Zn2Sn3O8 in C2/m | r2SCAN | ε∞: 3.97 | lattice contribution to the permittivity ε_latt: 5.80 | refractive index n: 1.99 | Δn: 0.158 | sub-bandgap reflectance: 0.110 | electronic polarisability: 19.1 Å³ per formula unit
Na4SnO3 in Cc | r2SCAN | ε∞: 3.48 | lattice contribution to the permittivity ε_latt: 4.33 | refractive index n: 1.87 | Δn: 0.046 | sub-bandgap reflectance: 0.091 | electronic polarisability: 14.3 Å³ per formula unit
ZrP₂O₇ in Pnnm, No. 58 | r2SCAN (remark: has imaginary modes) | ε∞: 2.68 | refractive index n: 1.64 | Δn: 0.028 | sub-bandgap reflectance: 0.058 | electronic polarisability: 13.4 Å³ per formula unit | ωLO,max: 1278 cm⁻¹
M'-type ErTaO₄ | r2SCAN | ε∞: 4.33 | lattice contribution to the permittivity ε_latt: 11.7 | refractive index n: 2.08 | Δn: 0.083 | sub-bandgap reflectance: 0.123 | electronic polarisability: 9.01 Å³ per formula unit
Sc₄Ti₃O₁₂ in P1, No. 1 | HSE06 | ε∞: 4.85 | refractive index n: 2.20 | Δn: 0.070 | sub-bandgap reflectance: 0.141 | electronic polarisability: 27.3 Å³ per formula unit
Ba₆Te₃Se₂S in C2/m, No. 12 | r²SCAN and r²SCAN+rVV10 | ε∞: 5.09 | lattice contribution to the permittivity ε_latt: 6.85 | refractive index n: 2.26 | Δn: 0.007 | sub-bandgap reflectance: 0.149 | electronic polarisability: 64.2 Å³ per formula unit
Sr₂Ti₇O₁₆ in R3̄, No. 148 | HSE06 | ε∞: 5.53 | refractive index n: 2.35 | Δn: 0.078 | sub-bandgap reflectance: 0.163 | electronic polarisability: 38.5 Å³ per formula unit
ZnTiSb₂O₆ in P1, No. 1 | r2SCAN | ε∞: 4.99 | lattice contribution to the permittivity ε_latt: 22.4 | refractive index n: 2.23 | Δn: 0.155 | sub-bandgap reflectance: 0.146 | electronic polarisability: 18.5 Å³ per formula unit
CaCu₂GeS₄ in I4̄2m, No. 121 | HSE06 | ε∞: 5.83 | refractive index n: 2.42 | Δn: 0.037 | sub-bandgap reflectance: 0.172 | electronic polarisability: 24.0 Å³ per formula unit
CaZnF4 in I41/amd | r2SCAN | ε∞: 2.10 | lattice contribution to the permittivity ε_latt: 5.43 | refractive index n: 1.45 | Δn: 0.037 | sub-bandgap reflectance: 0.034 | electronic polarisability: 5.63 Å³ per formula unit; vs experimental value: CaZnF4 (I41/a): refractive index = 1.455 (at 589 nm, along c)
PbZrO₃ in Cm, No. 8 | r2SCAN | ε∞: 5.51 | refractive index n: 2.35 | Δn: 0.060 | sub-bandgap reflectance: 0.162 | electronic polarisability: 10.5 Å³ per formula unit | ωLO,max: 760 cm⁻¹; vs experimental value: PbZrO3 (Pbam): electronic permittivity = 4.8, refractive index = 2.18 (at 589 nm, middle principal value)
ilmenite-type KSbO₃ | HSE06 | ε∞: 2.93 | refractive index n: 1.71 | Δn: 0.158 | sub-bandgap reflectance: 0.069 | electronic polarisability: 7.20 Å³ per formula unit